{"compound": "orthorhombic hafnium chromium nitride Hf2CrN", "space_group": "Immm, no. 71", "method": "PET-OMat-S (machine-learned potential)", "bulk modulus [GPa]": 148}
{"compound": "rhombohedral BaCa2SeO6", "space_group": "R-3, no. 148", "method": "PBEsol", "bulk modulus [GPa]": 102}